Calculated properties

r2SCAN with a full core hole predicts that an O atom (neighbours Ga at 1.87 Å (which has 4 O), In at 2.07 Å (5 O), In at 2.13 Å (4 O); 3.26 Å from the defect) at an O vacancy (charge 0; the missing O was bonded to 2 In and 1 Ga; nearest metals In at 1.9 Å, In at 1.9 Å, Ga at 3.0 Å, In at 3.1 Å and Ga at 3.5 Å) in amorphous InGaZnO4 (1 eV broadening, energy scale calibrated to ZnO's measured peak) (remark: not checked against measurements; a learned potential made the glass) has an O K-edge absorption intensity at the top of peak 1 of 3 (as a cross section) of 0.82 Mb, an O K-edge XAS intensity at the top of peak 2 of 3 (as a cross section) of 0.64 Mb and an O K-edge absorption cross section at the 3rd of 3 peaks of 0.55 Mb.